Formula & Space group & System & Theory & Remark & Result \\
\hline
Si(100)-(2×1) with every dimer capped by one OH and one H, the OH groups aligned on one side of the row & - & Nb atom (bonded to 5 Cl, and to O of the surface) of intact adsorbed NbCl5, θ = 0.85 nm⁻² & PBEsol ΔSCF on r2SCAN+rVV10 geometries & not checked against measurements; the surface is metastable, as it has a lower form; less sure, as electrons probably drifted into a level that the hole pulls down; less sure for a transition metal in a compound & ΔE$_{B}$(Nb 3d5/2) relative to Nb bound to 5 Cl in NbCl$_{5}$(g) -3.43 eV \\
β-ZrF$_{4}$(100) with one additional formula unit of ZrF$_{4}$ & - & ligand transfer F* + Zn(C2H5)2 → C2H5* + ZnF(C2H5), which hands C2H5 to the added Zr atom (originally bonded to 6 F), 1.54 nm² surface cell & HSE06-D3(BJ)//r2SCAN+rVV10 & r2SCAN+rVV10 missed its lab check on barriers; a lower path may exist & activation barrier relative to the adsorbed state 0.31 eV; E$_{TS}$ relative to the separated reactants -0.48 eV; reverse activation energy from the adsorbed products 0.19 eV \\
Si3Ge (P-4m2) with Tl on 12.5% of the Ge sites (1.5×10²¹ cm⁻³) & - & ordered alloy, periodic array of neutral dopants, at the undoped r2SCAN lattice & r²SCAN & not checked against measurements & Δ(E$_{VBM}$ − E$_{F}$) on switching on spin-orbit coupling for the pristine host in the rigid-band approximation (RBA) at the same p-type carrier density 0.037 eV \\
amorphous La2Si2O7 & - & reaction La-O + HBr → La-Br + H-O of one molecule with one La-O bond, at one 2.4 Å bond picked for a low transition state, with the attacked La bonded to 9 O, and the leaving O to 1 Si and 2 La at angles of 103° and 134° to the bond & r2SCAN+rVV10 & this method missed its lab check on reaction energies; a learned potential made the glass; other bonds change too; the search is unsure in glasses with a metal; the molecule falls apart with no barrier; the attacked bond doesn't fully break & product-state energy with the free molecule plus empty glass as the zero of energy (negative = more stable) -1.59 eV \\
a single Pt adatom on Ni(100) & - & - & RPBE & - & nearest Ni neighbor distance in the transition-state geometry of the most favorable hop 2.35 Å; adatom height at the transition state of the easiest hop, relative to the clean surface's outermost atom 1.88 Å; Bader charge at the saddle point of the lowest-barrier hop -0.41 e; adatom spin moment magnitude (Hirshfeld) at the lowest-barrier hopping saddle point 0.44 Bohr magnetons \\
a-In–Ga–Zn–O with cation ratio In:Ga:Zn = 3:1:1 & - & O atom (bonded to 3 In and 1 Zn; 3.29 Å from the defect) at an O vacancy (charge 0; the missing O was bonded to 2 In and 1 Ga; nearest metals In at 1.6 Å, Ga at 1.7 Å, In at 2.2 Å, In at 3.1 Å and Zn at 3.5 Å) & HSE06 on r2SCAN geometries & such values missed their lab check; a learned potential made the glass & ¹⁷O quadrupole coupling C_Q (eQV_zz/h) -1.77 MHz \\
the second transition state in the aqueous cleavage of the Si-O bond of Si(OSiH3)(OH)2-OSiH3 (a cluster model of SiO2) by acid hydrolysis with H3O⁺ & - & 6 further explicit waters, etchant at 1 mol/L, associative path; at this point: H transfer & B3LYP-D4/C-PCM & - & d(Si–O) for the bond to the leaving group 1.811 Å; magnitude of the unstable-mode frequency 562 cm⁻¹ \\
wurtzite zinc oxide & P6$_{3}$mc, no. 186 & bromine substituting for oxygen ($\mathrm{Br_{O}}$), q = +1 & r²SCAN & - & smallest eigenvalue of the on-site force-constant matrix of Br 8.0 eV/Å²; middle eigenvalue of the on-site force-constant matrix of Br 8.3 eV/Å²; on-site force constant of Br along the stiffest direction 8.3 eV/Å² \\
ordered Hf$_{0.5}$Zr$_{0.5}$O$_{2}$ & Pc, no. 7 & hydrogen in an interstitial position adjacent to aluminum substituting for zirconium ($\mathrm{H_{i}}$–$\mathrm{Al_{Zr}}$), polar orthorhombic phase, Hf and Zr in alternate (001) planes, charge -1, spin 1/2, about C1 symmetry, nucleus: O with 1 H at 0.98 Å, 1 Al at 1.94 Å, 1 Zr at 2.39 Å and 1 Hf at 2.40 Å, 2.39 Å from the atom with the most spin & r2SCAN on HSE06 geometries & this charge is never the stable one; in a test radical the isotropic part was over 25% off the all-electron value & a$_{iso}$(¹⁷O) -28.0 MHz; A$_{dip}$(¹⁷O) (A∥ = A$_{iso}$ + 2A_dip) -0.85 MHz \\
exit-channel complex of the gas-phase silylation Mo(N(CH$_{3}$)$_{2}$)4 + Si$_{2}$H$_{6}$ ⟶ Mo(N(CH$_{3}$)$_{2}$)3(SiH$_{3}$) + SiH$_{3}$N(CH$_{3}$)$_{2}$ & - & multiplicity = 1 & r2SCAN-D4//ωB97X-D3(BJ) (ωB97X-V for some structures) & not checked against measurements & enthalpy change from the free reactants at 298 K 14.7 kJ mol⁻¹ \\
Si$_{0.5}$Ge$_{0.5}$(100)-(2×1) slab whose dimer atoms each carry one H & - & reaction Si-H* + SiCl4 → Si-SiCl3* + HCl (ligand exchange on a hydrogen-ended surface), 1.22 nm² surface cell & transition-state theory on RPBE//r2SCAN+rVV10 & not checked against measurements; one random arrangement of the alloy & log10 of the rate in s⁻¹ per unoccupied site for gas-phase reactant at 1 Torr crossing the barrier at 100 °C -34.2; log10 of the rate in s⁻¹ per unoccupied site for gas-phase reactant at 1 Torr crossing the barrier at 200 °C -26.5; log10 of the rate in s⁻¹ per unoccupied site for gas-phase reactant at 1 Torr crossing the barrier at 300 °C -21.5; log10 of the rate in s⁻¹ per unoccupied site for gas-phase reactant at 1 Torr crossing the barrier at 400 °C -17.9 \\
gas-phase dissociative ionization e⁻ + Ta(CH2SiMe3)Cl4 → Ta(CH2SiMe3)Cl3 + Cl⁺ + 2 e⁻ & - & - & B2GP-PLYP-D3(BJ)//ωB97X-D3(BJ) & not checked against measurements & 0 K thermochemical threshold energy 16.91 eV \\
adsorbed HCO on Al-terminated Ni$_{2}$Al$_{3}$(10$\bar{1}$1) & - & - & rev-vdW-DF2 & this method missed its lab check & ΔE$_{f}$ (vs. CH$_{4}$(g), H$_{2}$O(g), H$_{2}$(g)) -0.09 eV \\
surface reaction N$_{2}$H$_{4}$* + F* ⟶ NH$_{2}$NH* + HF* on the Hf/N-terminated HfN(100) slab & - & - & r2SCAN+rVV10//rev-vdW-DF2 & the same calculation in rev-vdW-DF2 missed its lab check; freeing the products takes more than this barrier; a lower minimum lies just before the saddle; probably too high; no saddle, and the path may rise further; a reactant or product has no intact minimum & forward barrier on the proposed reaction coordinate, measured from the reactants adsorbed apart from each other 1.51 eV \\
α-quartz SiO2 & P3221 & Ga on Si's site next to interstitial Cu, in its lowest form at each charge & r²SCAN & not checked against measurements & (+1/0) charge transition level above the VBM 1.95 eV; pressure coefficient of the (+1/0) charge transition level with respect to the valence band edge 35 meV/GPa; rate of change with pressure of E$_{C}$ − E$_{T}$ for the (+1/0) level 58 meV/GPa \\
amorphous oxide of In and Ga in the atomic ratio 1:2 & - & Ga atom (neighbours O at 1.83, 1.83 and 1.84 Å; H at 1.68 Å; nearest metal Ga at 3.00 Å; 1.68 Å from the defect) at an O vacancy holding two H (charge +2; as one H on metal and a hydroxyl; the missing O was bonded to 3 Ga; nearest metals Ga at 2.0 Å, Ga at 2.1 Å, Ga at 2.3 Å, Ga at 2.8 Å and Ga at 3.1 Å) & LAK ΔSCF on r2SCAN geometries & not checked against measurements; a learned potential made the glass; without the cell's charged background, about 0.2 eV higher per unit of positive charge & Ga 2p binding energy relative to the average for gallium in the defect-free film 0.34 eV \\